| compound | symmetry | case | method | remark | result |
|---|---|---|---|---|---|
| Fe3CoNi4 | C2/m | - | MACE-MPA-0 (machine-learned potential) | - | formation enthalpy -0.05 eV per atom |
| Zn2Pb2SSe2Te | Amm2 | - | r2SCAN | doubtful | electron effective mass 0.35 m_e |
| Hg6S4SeTe | P3m1 | ε_[11-20] = -2%, uniaxial | LDA | - | calculated energy band gap 0.00 eV |
| PbHg3Te4 | Cm | - | PET-MAD-S 1.6 (machine-learned potential) | doubtful: a label or description may not fit the structure that was computed | energy relative to the Amm2 ordering -0.164 meV/atom |
| Sc12AlSn3 | P4/mmm | - | MACE-MPA-0 (machine-learned potential) | - | stiffness matrix element C44 47.56 GPa; Hill-averaged Poisson ratio 0.246; speed of sound (longitudinal, polycrystalline) 5.094 km/s; shear sound speed (polycrystalline) 2.957 km/s; Debye temperature from elastic constants 343.7 K |
| C8H14O4 | P1 | 2 GPa | HSE06+D3(BJ) | doubtful | m_h* (harmonic average over directions) 2.634 m_e |
| Tl4MnSnF12 | R-3m | - | HSE06 | - | maximum spin magnetic moment on a single atom 2.881 Bohr magnetons |
| TaNb2VO10 | Cm | 8 GPa | PBEsol | - | electron effective mass 0.63 m_e |